| formula | space group | theory | volume per atom [Å3/atom] |
|---|---|---|---|
| CoNi5 | P-62m | PET-OMat-S (machine-learned potential) | 11 |
| Sr4Cd5La | P4/mmm | r2SCAN+rVV10 | 32 |